MoTeO₆ (R3̄, No. 148), gap: HSE06, wavelength: 589, thickness: 500; r²SCAN+U with independent particles and HSE06's gap; spread of the absorption onset energy E_onset between polarisations: 0.00 eV; abs. coeff. (589 nm): 0.00 per μm; theoretical maximum solar cell efficiency for a film 500 nm thick: 1.5 %; high-frequency dielectric constant ε∞ in the independent-particle approximation: 5.93; Abbe number: 9.9
BaZnBr4 (I41/a), gap: HSE06, wavelength: 589, thickness: 500; r²SCAN with independent particles and HSE06's gap; spread of the absorption onset energy E_onset between polarisations: 0.20 eV; abs. coeff. (589 nm): 0.00 per μm; high-frequency dielectric constant ε∞ in the independent-particle approximation: 3.38; Abbe number: 30.6
CrVO4-type indium phosphate, gap: HSE06, wavelength: 589, thickness: 500; r²SCAN with independent particles and HSE06's gap; spread of the absorption onset energy E_onset between polarisations: 0.55 eV; abs. coeff. (589 nm): 0.00 per μm; high-frequency dielectric constant ε∞ in the independent-particle approximation: 2.91; Abbe number: 63.0
Be₃Ga₇AlI₁₆ (P1, No. 1), gap: HSE06, wavelength: 589, thickness: 500; r²SCAN+rVV10 with independent particles and HSE06's gap; spread of the absorption onset energy E_onset between polarisations: 0.26 eV; abs. coeff. (589 nm): 0.00 per μm; theoretical maximum solar cell efficiency for a film 500 nm thick: 4.1 %; high-frequency dielectric constant ε∞ in the independent-particle approximation: 5.44; Abbe number: 10.4